Computed values

Q: What does ωB97X-D3(BJ) give for the transition state of the gas-phase oxidative addition Ir(acac)(cod) + CH3OH → IrH(CH3O)(acac)(cod) (singlet path; acac: acetylacetonate, cod: 1,5-cyclooctadiene)?
A: The r(O–H) for the bond being broken is 1.41 Å, the Mayer bond index of the breaking O···H bond is 0.33, the d(Ir–O) of the forming bond is 2.15 Å, the Mayer bond order (MBO) of the Ir–O bond being formed is 0.47, the d(Ir–H) of the forming bond is 1.62 Å and the Mayer bond order (MBO) of the Ir–H bond being formed is 0.59.

Task: estimate the ωB97X-D3(BJ) result for the transition state of the gas-phase oxidative addition Ir(hfac)(CO) + H2O → IrH(hfac)(OH)(CO) (singlet path; hfac: hexafluoroacetylacetonate).
Answer: r(O–H) for the bond being broken 1.43 Å, Mayer bond index of the breaking O···H bond 0.31, d(Ir–O) of the forming bond 2.04 Å, Mayer bond order (MBO) of the Ir–O bond being formed 0.72, d(Ir–H) of the forming bond 1.60 Å and Mayer bond order (MBO) of the Ir–H bond being formed 0.73